First-principles data

## a-InGaZnO₄ at a low density of 5.53 g/cm³, O atom (of a hydroxyl; neighbours Ga at 1.88 Å (which has 4 O), In at 2.18 Å (5 O); H at 0.988 Å; 0.99 Å from the defect) at interstitial H (charge +1; as a hydroxyl; nearest metals Ga at 2.3 Å, In at 2.8 Å, In at 2.9 Å, In at 3.2 Å and In at 3.3 Å), smeared by 1 eV, energy axis anchored to the peak position measured for ZnO
r2SCAN with half a core hole results
remark: not checked against measurements; a learned potential made the glass
cross section at the 1st of 3 maxima in the O K-edge NEXAFS spectrum: 0.76 Mb
O K-edge XAS intensity at the top of peak 2 of 3 (as a cross section): 1.24 Mb
peak absorption cross section σ_peak at the oxygen K edge (3rd peak out of 3): 1.21 Mb